DFT results

According to DFT (r2SCAN), the (010) facet of WMoGeSi3 in Amm2, no. 38 (4.6 Å film) has a D(E) averaged from about 0.2 eV below to about 0.2 eV above EF of 0.570 states/eV per atom.
According to DFT-PBE, the (010) surface of TiGeSi in Fdd2 (8.6 Å film) has a D(E) averaged from about 0.2 eV below to about 0.2 eV above EF of 0.852 states/eV per atom.
According to DFT (r2SCAN), the (10-10) facet of Hf2CO in R-3m, no. 166 (3.7 Å film) has a D(E) averaged from about 0.2 eV below to about 0.2 eV above EF of 0.577 states/eV per atom.
According to DFT-PBEsol, the (11-20) facet of AgAl in R-3m, no. 166 (5.8 Å film) has a D(E) averaged from about 0.2 eV below to about 0.2 eV above EF of 0.322 states/eV per atom.
At the DFT-PBE level, the (100) facet of Ni2InBi in Pmn21, no. 31 (4.1 Å film) shows a D(E) averaged from about 0.2 eV below to about 0.2 eV above EF of 0.806 states/eV per atom.
At the DFT (r2SCAN) level, FeB-type YNi shows a D(E) averaged from about 0.2 eV below to about 0.2 eV above EF of 0.684 states/eV per atom.
According to DFT (LDA), a free-standing 2D crystal of HfNbSe4 in P2/m, no. 10 (1 layer) (remark: doubtful) has a D(E) averaged from about 0.2 eV below to about 0.2 eV above EF of 0.454 states/eV per atom.
At the r2SCAN+rVV10 level, the (100) surface of Ni2Cu3 in C2/m (10.8 Å film) shows a D(E) averaged from about 0.2 eV below to about 0.2 eV above EF of 1.035 states/eV per atom.